DFT results

When In substituting for S in free-standing monolayer 1T-HfS2 is calculated with r2SCAN+rVV10 (remark: depends on the cell's size; not checked against measurements), the formation energy when neutral (from solid In and α-S) is 4.17 eV.
When Pb substitutional at the Mo site of freestanding single-layer 2H-MoS2 is calculated with HSE06 (remark: the same atoms are lower as another defect; not checked against measurements), the formation energy when neutral (from fcc Pb and bcc Mo) is 7.33 eV.
When a freestanding 2H-phase WSe2 monolayer with one W atom replaced by Mo under 2% in-plane biaxial compression is calculated with HSE06 (remark: not checked against measurements), the formation energy when neutral (from bcc Mo and bcc W) is -0.39 eV.
When a freestanding 2H-phase WS2 monolayer with one W atom replaced by Ta under 2% in-plane biaxial compression is calculated with r2SCAN+rVV10 (remark: depends on the cell's size; not checked against measurements), the formation energy when neutral (from bcc Ta and bcc W) is -0.38 eV.